DFT results

We ran HSE06@PBE on the (100) HPbOBr surface in Pnma (7.3 Å film) and found that its electron affinity is 3.37 eV. We ran r2SCAN+D4 on the (11-20) surface of Cd2PCl in R3m (6.5 Å film) and found that its electron affinity is 3.85 eV. When the (11-20) Hg2SeTe surface in P3m1 (8.9 Å film) is calculated with GGA-PBEsol, the electron affinity is 4.41 eV. We ran vdW-DF-cx on a sheet of InTe in R3m (2 layers) (remark: doubtful) and found that its electron affinity is 4.03 eV. We ran HSE on the (110) GeSiO4 surface in I41md (4.3 Å film) and found that its electron affinity is 4.94 eV. We ran HSEsol on the (11-20) B2NP surface in R3m (8.7 Å film) and found that its electron affinity is 4.21 eV. We ran HSE06@PBE on a two-dimensional crystal of HfSSe in P3m1 (5 layers) and found that its electron affinity is 4.73 eV. We ran optB88-vdW on the (100) ZnHg4Te5 surface in Imm2 (4.5 Å film) and found that its electron affinity is 3.33 eV. We ran LDA on a two-dimensional crystal of TiZrSeS2O3 and found that its electron affinity is 4.80 eV. When the (0001) α-quartz SiO2 surface (7.3 Å film) is calculated with GGA-PBEsol, the electron affinity is 4.92 eV. In the lab, SiO2 (amorphous) shows an electron affinity of 0.9 eV (300 K, approximate). When the (10-10) CsICl2 surface in R-3m (7.2 Å film) is calculated with r²SCAN, the electron affinity is 3.66 eV. When the (11-20) surface of Ga2AlN3 in P3m1 (8.0 Å film) is calculated with GGA-PBE, the electron affinity is 3.97 eV. When a two-dimensional crystal of BiSbSe2Te in C2/m (1 layer) is calculated with PBE0@PBE, the electron affinity is 4.21 eV. When the (100) theta-Al2O3 surface (17.0 Å film) is calculated with PBE+D3(BJ), the electron affinity is 2.21 eV. As measured, Al2O3 (amorphous) has an electron affinity of 3 eV. We ran revPBE+D3 on the (010) Al2GaInSb4 surface in Cm (11.0 Å film) and found that its electron affinity is 3.85 eV. When the (11-20) Cd2AsBr surface in P3m1 (6.2 Å film) is calculated with GGA-PBE, the electron affinity is 4.65 eV. We ran HSE06@PBE on a sheet of CdCl2 in P-4m2 (4 layers) and found that its electron affinity is 4.40 eV. We ran HSE on a two-dimensional crystal of PtSnSe4 in C2/m (2 layers) and found that its electron affinity is 4.70 eV. When the (010) HfO2 surface in P21212 (7.7 Å film) is calculated with HSEsol, the electron affinity is 1.57 eV. In experiments on HfO2 (phase not stated), the electron affinity is 2.5 eV. We ran GGA-PBEsol on the (010) V2CdO6 surface in C2/m (3.6 Å film) and found that its electron affinity is 4.91 eV. When the (010) AlGaInSb3 surface in Imm2 (4.4 Å film) is calculated with PBE+D3(BJ), the electron affinity is 3.99 eV. When the (11-20) CuPt-type AlInP2 surface (6.0 Å film) is calculated with HSE03, the electron affinity is 4.75 eV. When a two-dimensional crystal of SnZrS4 in P2/m (3 layers) is calculated with PBE+D3(BJ), the electron affinity is 6.37 eV. When a neutral N-site vacancy in a sheet of BN (under +1.6% of biaxial strain in its plane, 32-atom cell) is calculated with GGA-PBEsol, the electron affinity is 2.74 eV.